DFT results

Q: What does ωB97M-V/C-PCM//B3LYP-D4 give for the aqueous oxidation of the Si-H bond of Si(OSiH3)3-H (a cluster model of silicon's native oxide) by H2O2 with F⁻ (3 extra explicit H2O, preassociated etchant at 1 mol/L, multistep oxidation) (remark: this method missed its lab check)?
A: The free energy of the pre-reaction complex with respect to the isolated reactants at 25 °C is 38.1 kJ/mol, the first transition-state free energy with respect to infinitely separated reactants (silicon–oxygen bond formation and hydrogen transfer, 25 °C) is 51.7 kJ/mol, the Gibbs free energy of the intermediate (adduct) relative to the separated reactants at 25 °C is 42.6 kJ/mol and the Gibbs free energy change from the separated reactants to the product complex at 25 °C is -420.0 kJ/mol.

Task: estimate the r2SCAN+rVV10//rev-vdW-DF2 result for the reaction Mo(N(CH3)2)4(g) + 8 H2O(g) → Mo(s) + 8 CO(g) + 20 H2(g) + 2 N2(g) (remark: this method missed its lab check, putting depositions too far uphill).
Answer: electronic energy change of the reaction, ΔE 18.30 eV, free energy change of the reaction at 200 °C, 1 bar of each gas 1.05 eV, free energy change of the reaction at 300 °C, 1 bar of each gas -1.65 eV and free energy change of the reaction at 400 °C, 1 bar of each gas -4.39 eV